Computed values

CaScCu₂Ga₂ in P3̄m1, (112̄0) slab, 6.4 Å film
functional: DFT-r2SCAN
calculated bandgap energy: 0.00 eV

Rb₂PdH₂ in I4/mmm, (001) slab, 12.7 Å film
functional: AM05
calculated bandgap energy: 1.19 eV